ReSi2O15P3 in P-1; DFT (r2SCAN); average electron effective mass: 28.00 m0
C18H22N2O4 in P-1; r2SCAN+rVV10; average electron effective mass: 3.20 m0
Rb3Bi2Cl9 in P321; r2SCAN+rVV10; average electron effective mass: 0.79 m0
FeSb2O3Br2 in P-1; r2SCAN+U+rVV10; average electron effective mass: 0.78 m0
U3MgK4N8 in R-3m; DFT (r2SCAN); average electron effective mass: 2.90 m0
CrBeCsS3 in Cmcm; DFT (r2SCAN); average electron effective mass: 1.00 m0
Rb2Eu(CO3)2 in R-3m; DFT (r2SCAN); average electron effective mass: 0.71 m0
GaNaK2P2 in Ibam; r2SCAN+rVV10; average electron effective mass: 0.75 m0
LaNiIrO6 in P312; r2SCAN+U; average electron effective mass: 2.20 m0
Rb2CuCl7 in I4/mmm; r2SCAN+rVV10; average electron effective mass: 0.54 m0
DySm3O6 in R-3; DFT (r2SCAN); average electron effective mass: 0.47 m0
manganese bismuth selenide in Fd-3m; r2SCAN+rVV10; average electron effective mass: 0.39 m0
CoAg2I4 in I-42m; r2SCAN+U+rVV10; average electron effective mass: 12.00 m0
In3AgAs2Te2 in P-4m2; HSE06 + SOC; average electron effective mass: 0.05 m0
MgNi3F8 in R-3m; r2SCAN+U+rVV10; average electron effective mass: 8.30 m0
Ra2H3Cl in P-3m1; DFT (r2SCAN); average electron effective mass: 0.56 m0